| formula | case | method | remark | C_Q(¹¹⁵In) [MHz] |
|---|---|---|---|---|
| amorphous InGaZnO4 quenched at 3 K/ps | In atom (bonded to 6 O; 3.70 Å from the defect) at an O vacancy holding one H (charge +1; as H on metal; the missing O was bonded to 2 Ga and 1 Zn; nearest metals Ga at 1.8 Å, Ga at 2.0 Å, Zn at 2.7 Å, Zn at 2.9 Å and Zn at 3.2 Å) | HSE06 on r2SCAN geometries | such values missed their lab check, which had only other elements; a learned potential made the glass | 199 |